| Formula | Space group | Functional | Remark | Formation energy [eV per atom] |
|---|---|---|---|---|
| cubic Ag1 Mg1 Y2 | Fm3̄m | SCAN | doubtful: it includes the strain energy of another functional's geometry | -0.23 |
| orthorhombic Ga1 Mg1 Sn1 Y1 | Pmmm | MACE-MPA-0 (machine-learned potential) | - | -0.50 |